Computed values

At the DFT-r2SCAN level, cubic MnFeGa4O8 [F-43m, #216] (-3.6% uniaxial strain along [110]) (remark: not the ground state) shows a maximum local spin moment of 4.370 μB, an energy relative to the unstrained structure of -2.647 meV per atom and a longitudinal stress in uniaxial tension (+) or compression (−) of -6.919 GPa.

According to DFT-PBE, Zr2Cr6Fe11 [R-3m] has a volume of 12.6 Å3/atom.

According to HSE06@PBE, a two-dimensional structure of GeSb2Se4 has a calculated E_g^dir of 0.768 eV.

According to SevenNet-0 (machine-learned potential), tetragonal K2AuInI6 [P4/mmm, #123] has an E_f of -0.86 eV atom⁻¹.